Computed values

With HSE06+D3, we obtain for SnGeI4 (space group P21) a calculated E_gap of 1.59 eV.
Calculations on SrN2 (space group I4/mmm) with r2SCAN yield a ΔEf of -0.65 eV atom⁻¹.
With r2SCAN, we obtain for hexagonal Y3Lu2Si3 (space group P63/mcm) a magnetic moment per atom of 0.00 μB/atom.
With r²SCAN, averaged at 300 K, we obtain for Mn2SnS4 (space group Cmmm) an avg. mh* of 0.67 m_e.
Calculations on triclinic PdPbF8 (space group P-1) with r²SCAN with spin-orbit coupling yield a r2SCAN+SOC band gap of 2.17 eV.
With r2SCAN, we obtain for trigonal TaLi2P2 (space group P-3m1) a D_calc of 5.52 g/cm3, a ΔE vs. competing phases of 133 meV atom⁻¹, a cohesive energy Ec of 4.30 eV atom⁻¹ and an electronic density of states at the Fermi level N(EF) of 0.38 per eV per atom.
With r2SCAN, we obtain for hexagonal SrNa2P6 (space group P6/mmm) a D_calc of 2.40 g/cm3, a ΔE vs. competing phases of 48 meV atom⁻¹ and a cohesive energy Ec of 3.25 eV atom⁻¹.
With PBEsol, we obtain for triclinic Th2SiP6O21 (space group P-1) a low-frequency dielectric constant of 7.3.
With linear response in PBEsol, we obtain for Li4Be2GeSi (space group P-6m2) a λep of 0.23.
With r2SCAN, we obtain for monoclinic VSmO4 (space group P21/c) a ΔEf of -3.23 eV atom⁻¹.
With r2SCAN, we obtain for CaZnTi2O6 (space group R3) a r2SCAN high-frequency relative permittivity of 5.32.
With r2SCAN, we obtain for tetragonal ScMg2O2N (space group I4/mmm) (remark: or more) an effective electron mass mn* in the direction of largest mass of 50 m_e.